When InS (#186) is calculated with r²SCAN, the ΔE relative to Pnnm is 311.0 meV per atom. When CoSb<sub>2</sub> (#205) is calculated with r²SCAN (remark: doubtful: it includes the strain energy of another functional's geometry), the ΔE relative to Pnnm is 173.5 meV per atom.